Computed values

When the step CH3OH* → CH3* + OH* on the (0001) surface of ruthenium precovered with 1.3 PhEt per nm² (1.59 nm² cell, PhEt: ethylbenzene) is calculated with rev-vdW-DF2 (remark: this method missed its lab check on clean surfaces' barriers; only an estimate, as no saddle converged; the clean surface's cell may differ in width), the change in transition-state energy from the clean surface, with both energies relative to the gas is -0.49 eV.
We ran optB88-vdW//rev-vdW-DF2 on the Rh(acac)3* → Rh(acac)2* + acac* step on rhodium (211) bearing 0.6 adsorbed CH3 per nm² (1.78 nm² cell, acac: acetylacetonate) (remark: the same calculation in rev-vdW-DF2 missed its lab check on clean surfaces' barriers; DFT didn't follow the whole path; the clean surface's value is doubtful) and found that its change in transition-state energy from the clean surface, with both energies relative to the gas is -0.15 eV.
When CH3CH2I(a) → CH3CHI(a) + H(a) on the Mo(110) surface with a preadsorbed oxygen density of 10.7 atoms/nm² (slab area 1.12 × 10⁻¹⁴ cm² per cell) is calculated with r2SCAN+rVV10//rev-vdW-DF2 (remark: the same calculation in rev-vdW-DF2 missed its lab check on clean surfaces' barriers; the layer has a lower arrangement that the search missed; the layer rearranges into a higher form than its reference, and a lower one may exist; the clean surface's value is doubtful; further bonds break past the saddle), the change in transition-state energy from the clean surface, with both energies relative to the gas is 1.12 eV.